## SiO<sub>2</sub> [I4/mcm]
r2SCAN results
formation enthalpy: -2.58 eV/atom
observed: SiO2 (phase not stated): formation enthalpy = -910.9 kJ/mol (298 K)